{"compound": "VMoSSe3", "space_group": "P3m1", "system": "-1% biaxial strain parallel to (0001)", "method": "r2SCAN+rVV10", "electronic density of states near the Fermi level (within about 0.2 eV) [states/eV per atom]": 0.150, "spin polarization near E_F [%]": -47.35, "largest on-site spin moment [Bohr magnetons]": 0.984}
{"compound": "Ti3MoCN3", "space_group": "Amm2", "system": "-3% biaxial strain in the (001) plane, other dimensions held", "method": "DFT-LDA", "electronic density of states near the Fermi level (within about 0.2 eV) [states/eV per atom]": 0.314}
{"compound": "CdPbSe2", "space_group": "P4mm", "method": "DFT-LDA", "electronic density of states near the Fermi level (within about 0.2 eV) [states/eV per atom]": 0.192, "average electron speed at the Fermi level [10⁵ m/s]": 4.827}
{"compound": "PtPd2Co3Si3", "space_group": "Amm2", "method": "DFT (PBEsol)", "electronic density of states near the Fermi level (within about 0.2 eV) [states/eV per atom]": 0.882, "spin polarization near E_F [%]": -39.25, "largest on-site spin moment [Bohr magnetons]": 0.502}